Crystal; Space group; System; Functional; Remark; Result
Ti2Zr2GeSi; P4mm, #99; -; HSE; -; mean density of states in a window of roughly ±0.4 eV centred on EF 0.629 states/eV per atom
MgVO3; Cmcm; Sb substituting for V, 1 in 6; HSE; doubtful; theoretical max. energy gap near EF 1.479 eV
intermetallic Pt2Cu; I4/mmm, #139; -; LDA+SOC; -; ΔHf -0.08 eV/atom
CoPtSe4; -; neutral Co vacancy in a sheet, 36-atom cell; LDA; -; mean density of states in a window of roughly ±0.4 eV centred on EF 0.615 states/eV per atom